Computed values

r²SCAN+rVV10 gives the etch step CH3Cl(g) → CH3 (on 1 O) + Cl (on 2 In) (CH3Cl breaking its C-Cl bond) on adsorbate-free bixbyite In2O3(111) (cell area 1.78 nm²) a change in outward dipole moment per cell from the initial surface to the adsorbed products of 0.01 e Å.